DFT results

## monoclinic WH2Br6 in C2/c, #15
r2SCAN+U+rVV10 results
spacing between the uppermost valence band and the next one of like spin: 0.13 eV

## orthorhombic lead magnesium plutonium oxide (Pb2MgPuO8) in Cmmm, #65
r2SCAN results
spacing between the uppermost valence band and the next one of like spin: 0.57 eV

## monoclinic potassium cobalt fluoride (K2CoF4) in C2/m, #12
r2SCAN+U results
spacing between the uppermost valence band and the next one of like spin: 0.00 eV

## Cs2RbFeCl6 in Fm-3m
r2SCAN+U+rVV10 results
spacing between the uppermost valence band and the next one of like spin: 0.00 eV

## triclinic K3Ag2HP4O14 in P-1, #2
r2SCAN results
spacing between the uppermost valence band and the next one of like spin: 0.00 eV

## orthorhombic barium iron titanium oxide (Ba3Fe2TiO8) in Ama2, #40
r2SCAN+U results
spacing between the uppermost valence band and the next one of like spin: 0.00 eV

## trigonal rubidium iron osmium oxide (RbFeOsO6) in P312, #149
r2SCAN+U results
spacing between the uppermost valence band and the next one of like spin: 0.00 eV

## orthorhombic Cu3O2(AsO4) in Cmc21, #36
r2SCAN results
spacing between the uppermost valence band and the next one of like spin: 0.06 eV

## monoclinic NiC4O4·4H2O in C2/c, #15
r2SCAN+U+rVV10 results
spacing between the uppermost valence band and the next one of like spin: 0.01 eV

## K3Ni(CO3)(PO4) in Pmmn
r2SCAN+U results
spacing between the uppermost valence band and the next one of like spin: 0.00 eV

## K3Y2TiS6 in C2/m
r2SCAN results
spacing between the uppermost valence band and the next one of like spin: 1.33 eV

## monoclinic Ba3O2(PO4) in Cm, #8
r2SCAN results
spacing between the uppermost valence band and the next one of like spin: 0.02 eV